Computed values

SrMg2Au(110) surface (space group Cmcm), thickness t = 4.1 Å; r²SCAN; mean NN distance 2.751 angstrom; film thickness t from the outermost nuclear positions 2.793 angstrom; closest atom–atom distance 2.651 angstrom
Zr3Ge2 (space group P4/mbm), neutral Zr vacancy (4-fold site), calculated in a cell of 30 atoms; v2-sregTM; electronic DOS in a window of about ±0.4 eV centered on the Fermi energy 0.673 states/eV per atom
CaPdNiP2(100) surface (space group I-4m2), thickness t = 6.0 Å; HSE06 (remark: doubtful); WF 3.90 eV
Mn3Ni(100) surface (space group I4/mmm), thickness t = 3.5 Å; AM05; maximum local spin moment 4.133 μB
MnCo3Ga4 (space group P4/mmm), (110) surface, 5.9 Å film; HSEsol (remark: doubtful); WF 4.51 eV
thiodithiazyl dichloride (space group P21), nanosheet, 1 ML; TASK (remark: doubtful); ionisation energy 6.43 eV
BeZnTe2(010) surface (space group Pna21), thickness t = 8.2 Å; HSE12 (remark: doubtful: it includes the strain energy of another functional's geometry); surface energy per unit area 0.30 J/m²
In2AlAs3 (space group P1), In-site Zn (site 1 of 4), 1-in-12 replacement; PBEsol; energy of substitution 0.48 eV
InRhO3 (space group Pnma), (100) surface, 10.8 Å film; MACE-MPA-0+D3(BJ) (machine-learned potential); surface energy per unit area 1.45 J/m²
BeGeN2(100) surface (space group Pna21), thickness t = 12.9 Å; MS-PBEl; CBM depth below vacuum 3.74 eV
VCoPt2 (space group P4/mmm), Fe substituting for Co, 1 in 8; LDA (remark: doubtful); electronic DOS in a window of about ±0.4 eV centered on the Fermi energy 1.080 states/eV per atom; spin polarization P close to the Fermi level -45.94 %; total spin moment ms of the cell 0.285 μB; maximum local spin moment 1.827 μB
YCo2Si2(100) surface (space group I4/mmm), thickness t = 11.5 Å; PBEsol; surface energy per unit area 2.39 J/m²